Compound & Symmetry & System & Method & Cell volume per atom [Å3/atom] \\
\hline
AcScF6 & R-3m & at 8 GPa & CHGNet 0.3.0 (machine-learned potential) & 12.9 \\
As$_{2}$CaGa$_{2}$O$_{7}$ & R32 & - & MACE-MPA-0 (machine-learned potential) & 16.0 \\
HfNbInAl & P4mm & - & MS2 & 18.6 \\
CdHgTe$_{8}$Zn$_{6}$ & P3m1 & - & PET-MAD-S 1.6 (machine-learned potential) & 30.2 \\